Calculated properties

Crystal	Space group	Case	Method	Remark	Result
Nb4Mo3Cr	P4/mmm	(110) surface, 11.2 Å film	SOGGA	doubtful: it includes the strain energy of another functional's geometry	specific surface energy 2.94 J/m2
intermetallic CuInGa3	P21/m	(100) surface, 11.9 Å film	LDA	doubtful: it includes the strain energy of another functional's geometry	specific surface energy 0.91 J/m2
cesium ytterbium sulfide (CsYbS2)	R-3m	(11-20) surface, 5.9 Å film	PBEsol	-	specific surface energy 0.67 J/m2
intermetallic Ti3Ru2	P4/mmm	(110) surface, 8.6 Å film	r²SCAN+D3(BJ)-ATM	-	DOS within ~0.2 eV of EF 0.689 states/eV per atom
niobium ruthenium nitride (NbRuN)	P4/nmm	-	HSE06	-	theoretical band gap 0.00 eV
intermetallic ZrV2	P63/mmc	(10-10) surface, 13.4 Å film	r²SCAN+D3(BJ)+SOC	-	DOS within ~0.2 eV of EF 1.483 states/eV per atom
NbCu2Zn3	P4/mmm	(110) surface, 4.0 Å film	LDA	-	theoretical band gap 0.00 eV
TaMoCuAl8	Cm	neutral Al vacancy (next to 8 Al, 1 Mo and 3 Ta), 33-atom cell	r²SCAN+SOC	-	DOS within ~0.4 eV of EF 0.296 states/eV per atom
magnesium arsenide (MgAs4)	P21/c	-	GW (G₀W₀@r²SCAN)	-	theoretical band gap 0.73 eV
thallium tin oxide (Tl2SnO3)	Pnma	-	EV93	-	theoretical largest gap near EF 1.437 eV; theoretical HOMO-LUMO gap 1.437 eV
intermetallic CaNb2Ir2	I4/mmm	-	PBEsol+DMFT	-	largest local d moment surviving at long times in the paramagnet 0.061 μB; largest unscreened (instantaneous) d-shell local moment 1.738 μB; QP mass enhancement 1.069
LiSbS	P21/m	-	PET-MAD-S 1.6 (machine-learned potential)	-	cell volume per atom 23.8 Å³ per atom